Calculated properties

Task: estimate the r2SCAN result for Cd4 O5 Zn1 (I4, No. 79).
Answer: formation energy -1.3 eV per atom

Task: estimate the r²SCAN+U result for Ba2 Co1 O6 U1 (Fm-3m, No. 225).
Answer: formation energy -3.0 eV per atom

Task: estimate the r2SCAN result for As2 S1 Sc3 (Immm, No. 71).
Answer: formation energy -1.8 eV per atom

Q: What does r2SCAN give for Al1 Cr3 S8 Zn2 (R-3m, No. 166)?
A: The formation energy is -1.1 eV per atom.

Task: estimate the r2SCAN result for Ag3Ni2O4 (P63/mmc).
Answer: formation energy -0.7 eV per atom

Task: estimate the r2SCAN result for L12 NbRu₃.
Answer: formation energy -0.1 eV per atom

Task: estimate the r2SCAN result for BaCu4TiO(PO4)4 (P4212).
Answer: formation energy -2.2 eV per atom

Task: estimate the r2SCAN result for P2 Pd2 Sr1 (I4/mmm, No. 139).
Answer: formation energy -0.9 eV per atom